Simulation summary

crystal; symmetry; system; functional; remark; energy referenced to the state obtained from a ferromagnetic (FM) initial guess [meV per Cr atom]
trigonal W₂CrTe₄Se₂; P3m1, trigonal; alternating spin-up and spin-down (101̄0) planes; r2SCAN+rVV10; doubtful: the cells may differ in a second way, such as a distortion that only some of them made, so their differences needn't come from the stated change; -132.1
orthorhombic CrIn₂Se₂S₂; Imma, orthorhombic; ISPIN = 1; HSE06 hybrid DFT; doubtful: it includes the strain energy of another functional's geometry; 2355
CrPtF6; P-1; no spin; r2SCAN meta-GGA; doubtful: it includes the strain energy of another functional's geometry; 2268
tetragonal CrHfF₆; I4/mmm, tetragonal; alternating spin-up and spin-down (001) planes; HSEsol; doubtful: it includes the strain energy of another functional's geometry; -4.82